Task: estimate the harmonic transition-state theory on rev-vdW-DF2 result for the reaction HMe-amd* → Me-amd* + H* on Rh(111) (HMe-amd: N,N'-dimethylacetamidine, Me-amd: N,N'-dimethylacetamidinate) (remark: this method missed its lab check on barriers).
Answer: log10 of the forward rate constant in s⁻¹ (200 °C) 8.5, log10 of the forward rate constant in s⁻¹ (300 °C) 9.6, log10 of the forward rate constant in s⁻¹ (400 °C) 10.3, log10 of the backward rate constant in s⁻¹ (300 °C, per site at unit coverages) 6.3 and log10 of the reaction probability per collision from the gas (300 °C) 0.0

Q: What does harmonic transition-state theory on optB88-vdW//rev-vdW-DF2 give for B–H bond cleavage in adsorbed BH on Mo(321), leaving B* and H* (remark: the same calculation in rev-vdW-DF2 missed its lab check on barriers)?
A: The log10 of the forward rate constant in s⁻¹ (200 °C) is 9.1, the log10 of the forward rate constant in s⁻¹ (300 °C) is 9.8, the log10 of the forward rate constant in s⁻¹ (400 °C) is 10.3 and the log10 of the backward rate constant in s⁻¹ (300 °C, per site at unit coverages) is 9.3.

Task: estimate the harmonic transition-state theory on RPBE//rev-vdW-DF2 result for the reaction CH2CH(O)CHC* → CHCH(O)CHC* + H* on Ir(111).
Answer: log10 of the forward rate constant in s⁻¹ (200 °C) 5.4, log10 of the forward rate constant in s⁻¹ (300 °C) 6.8, log10 of the forward rate constant in s⁻¹ (400 °C) 7.8 and log10 of the backward rate constant in s⁻¹ (300 °C, per site at unit coverages) 9.4

Task: estimate the harmonic transition-state theory on rev-vdW-DF2 result for the reaction TaH3(Cp)* → TaH2(Cp)* + H* on Si-terminated TaSi2(10-12) (remark: this method missed its lab check on barriers; the surface itself rearranges).
Answer: log10 of the forward rate constant in s⁻¹ (200 °C) 9.7, log10 of the forward rate constant in s⁻¹ (300 °C) 10.3, log10 of the forward rate constant in s⁻¹ (400 °C) 10.8 and log10 of the backward rate constant in s⁻¹ (300 °C, per site at unit coverages) 5.2

Task: estimate the harmonic transition-state theory on optB88-vdW//rev-vdW-DF2 result for the reaction cod* + O* → cyclo[CH2CH2CHCHCH2CHCHCH]* + OH* on Cu(111) (cod: 1,5-cyclooctadiene) (remark: the same calculation in rev-vdW-DF2 missed its lab check on barriers).
Answer: log10 of the forward rate constant in s⁻¹ (200 °C, per site at unit coverages) 6.8, log10 of the forward rate constant in s⁻¹ (300 °C, per site at unit coverages) 7.7, log10 of the forward rate constant in s⁻¹ (400 °C, per site at unit coverages) 8.4 and log10 of the backward rate constant in s⁻¹ (300 °C, per site at unit coverages) 7.5

Task: estimate the harmonic transition-state theory on optB88-vdW//rev-vdW-DF2 result for Mo(PF3)6* → Mo(PF3)5* + PF3* on the Si-terminated (10-11) surface of hexagonal MoSi2 (remark: the same calculation in rev-vdW-DF2 missed its lab check on barriers).
Answer: log10 of the forward rate constant in s⁻¹ (200 °C) 0.2, log10 of the forward rate constant in s⁻¹ (300 °C) 2.5, log10 of the forward rate constant in s⁻¹ (400 °C) 4.1, log10 of the backward rate constant in s⁻¹ (300 °C, per site at unit coverages) -1.8 and log10 of the reaction probability per collision from the gas (300 °C) -10.0

Q: What does harmonic transition-state theory on rev-vdW-DF2 give for the dissociation of adsorbed SiCl2N(CH3)2 into adsorbed SiClN(CH3)2 and Cl on Si/Ti-terminated C54 TiSi2(131) (a < b < c setting) (remark: this method missed its lab check on barriers; a reactant or product has no intact minimum)?
A: The log10 of the forward rate constant in s⁻¹ (200 °C) is 12.5, the log10 of the forward rate constant in s⁻¹ (300 °C) is 12.6 and the log10 of the forward rate constant in s⁻¹ (400 °C) is 12.6.

Task: estimate the harmonic transition-state theory on optB88-vdW//rev-vdW-DF2 result for the surface dissociation step SiH3CH3* + * → SiH2CH3* + H* on Ni/Si-terminated NiSi(111) (remark: the same calculation in rev-vdW-DF2 missed its lab check on barriers).
Answer: log10 of the forward rate constant in s⁻¹ (200 °C) 8.8, log10 of the forward rate constant in s⁻¹ (300 °C) 9.3, log10 of the forward rate constant in s⁻¹ (400 °C) 9.6, log10 of the backward rate constant in s⁻¹ (300 °C, per site at unit coverages) -0.1 and log10 of the reaction probability per collision from the gas (300 °C) -2.1

Task: estimate the harmonic transition-state theory on RPBE//rev-vdW-DF2 result for the reaction Me-amd* → CH3NC(CH3)NCH2* + H* on Al/Co-terminated CoAl(110) (Me-amd: N,N'-dimethylacetamidinate) (remark: the program warned about an electronic state).
Answer: log10 of the forward rate constant in s⁻¹ (200 °C) 4.7, log10 of the forward rate constant in s⁻¹ (300 °C) 5.9, log10 of the forward rate constant in s⁻¹ (400 °C) 6.8 and log10 of the backward rate constant in s⁻¹ (300 °C, per site at unit coverages) 6.3

Q: What does harmonic transition-state theory on rev-vdW-DF2 give for the reaction Al(N(CH3)2)2(Cp)* → Al(N(CH3)2)(Cp)* + N(CH3)2* on Al-terminated θ-CuAl2(001) (remark: this method missed its lab check on barriers)?
A: The log10 of the forward rate constant in s⁻¹ (200 °C) is 6.9, the log10 of the forward rate constant in s⁻¹ (300 °C) is 8.0, the log10 of the forward rate constant in s⁻¹ (400 °C) is 8.9, the log10 of the backward rate constant in s⁻¹ (300 °C, per site at unit coverages) is 6.2 and the log10 of the reaction probability per collision from the gas (300 °C) is 0.0.

Q: What does harmonic transition-state theory on r2SCAN+rVV10//rev-vdW-DF2 give for the decomposition of adsorbed SiH3OC(CH3)(CHC(CH3)(O)) to adsorbed acetylacetonate and adsorbed SiH3 on the silicon-terminated (111) surface of CoSi2 (acac: acetylacetonate) (remark: the same calculation in rev-vdW-DF2 missed its lab check on barriers; a lower, chelated state may have been missed)?
A: The log10 of the forward rate constant in s⁻¹ (200 °C) is 4.8, the log10 of the forward rate constant in s⁻¹ (300 °C) is 6.4 and the log10 of the forward rate constant in s⁻¹ (400 °C) is 7.6.

Task: estimate the harmonic transition-state theory on rev-vdW-DF2 result for the reaction ScCl3* + Al* → ScCl2* + AlCl* on Al/Sc-terminated Al3Sc(111) precovered with 16.4 Al per nm² (surface cell area 1.16 nm²) (remark: this method missed its lab check on clean surfaces' barriers; the surface itself rearranges; the layer rearranges into a lower form than its reference; an adsorbed state may be short-lived; may be too fast, as any rise to the separated fragments isn't counted).
Answer: log10 of the forward rate constant in s⁻¹ (200 °C, per site at unit coverages) 5.6, log10 of the forward rate constant in s⁻¹ (300 °C, per site at unit coverages) 6.9 and log10 of the forward rate constant in s⁻¹ (400 °C, per site at unit coverages) 7.8

Task: estimate the harmonic transition-state theory on r2SCAN+rVV10//rev-vdW-DF2 result for the reaction Al(C2H5)F2* → AlF2* + C2H5* on Al-terminated γ-TiAl(110) (remark: the same calculation in rev-vdW-DF2 missed its lab check on barriers; no saddle was found on the path; the slab's lower magnetic state isn't used).
Answer: log10 of the forward rate constant in s⁻¹ (200 °C) 7.0, log10 of the forward rate constant in s⁻¹ (300 °C) 8.2, log10 of the forward rate constant in s⁻¹ (400 °C) 9.1, log10 of the backward rate constant in s⁻¹ (300 °C, per site at unit coverages) 12.9 and log10 of the reaction probability per collision from the gas (300 °C) 0.0

Task: estimate the harmonic transition-state theory on RPBE//rev-vdW-DF2 result for the reaction SiF2N(CH3)2* → N(CH3)2* + SiF2* on Si-terminated IrSi(011) (axes b < a < c).
Answer: log10 of the forward rate constant in s⁻¹ (200 °C) 8.5, log10 of the forward rate constant in s⁻¹ (300 °C) 9.4, log10 of the forward rate constant in s⁻¹ (400 °C) 10.0 and log10 of the backward rate constant in s⁻¹ (300 °C, per site at unit coverages) 8.4

Task: estimate the harmonic transition-state theory on rev-vdW-DF2 result for splitting of CH3CCH* into CH3C* + CH* on the mixed aluminum/rhodium-terminated RhAl(110) surface (remark: this method missed its lab check on barriers).
Answer: log10 of the forward rate constant in s⁻¹ (200 °C) -7.1, log10 of the forward rate constant in s⁻¹ (300 °C) -3.6, log10 of the forward rate constant in s⁻¹ (400 °C) -1.1, log10 of the backward rate constant in s⁻¹ (300 °C, per site at unit coverages) 7.3 and log10 of the reaction probability per collision from the gas (300 °C) -1.2

Task: estimate the harmonic transition-state theory on RPBE//rev-vdW-DF2 result for the elementary step SiCl3* + * → SiCl2* + Cl* on tetragonal WSi2(112) with Si termination.
Answer: log10 of the forward rate constant in s⁻¹ (200 °C) 5.8, log10 of the forward rate constant in s⁻¹ (300 °C) 7.0, log10 of the forward rate constant in s⁻¹ (400 °C) 7.8 and log10 of the backward rate constant in s⁻¹ (300 °C, per site at unit coverages) 5.3